First-principles data

At the r²SCAN+SOC level, Rh3PdPt12 (P4/mmm, #123) shows a magnetic anisotropy constant of -1.59 MJ/m³ and a magnetic anisotropy energy of -0.80 meV per magnetic atom.